First-principles data

an unsupported (100) slab of rutile GeO2 (space group P42/mnm) containing 6 cation layers ((2×2) surface cell of 51 Å², 3 H2O adsorbed per side) was studied in r2SCAN+rVV10 (remark: not checked against measurements), where its ECoN in cation layer 1 from the surface (mean of both sides) equals 5.5, its ECoN in cation layer 2 from the surface (mean of both sides) equals 6.0 and its ECoN in cation layer 3 from the surface (mean of both sides) equals 6.0.